Computed values

crystal	space group	theory	result	expt.
Ge2 Ta1 Ti2	P4/mbm	DFT-r2SCAN	smallest germanium–germanium separation d_min 2.52 angstrom; minimum Ti–Ge interatomic distance 2.58 angstrom; minimum Ta–Ge interatomic distance 2.66 angstrom	-
rutile MgF₂	P4₂/mnm	DFT-r2SCAN	pressure coefficient of the band gap dE_g/dP 66.4 meV/GPa; computed dE_g/d ln V -6.95 eV; computed direct-gap volume deformation potential a_V -6.95 eV; incompressibility K 105 GPa	bulk modulus = 99.6 GPa (rutile, isothermal, converted from adiabatic, ultrasonic)
Mn1 O6 Pd1 Sr2	R-3m	r2SCAN+U shifted to the HSE06 gap	refractive index extrapolated to infinite wavelength 2.55; electronic part of the relative permittivity (ε_el) 6.49; real part of the complex refractive index at 589 nm 3.20; long-wavelength Δn 0.121; Δn(589 nm) 0.244; direct-transition absorption onset at α = 1 × 10⁴ cm⁻¹ 2.06 eV	-
Ag6 La1 Sr5	Immm	DFT-r2SCAN	reflectivity (450 nm) 44 %; reflectivity (550 nm) 35 %; reflectivity (633 nm) 44 %; reflectivity (650 nm) 43 %	-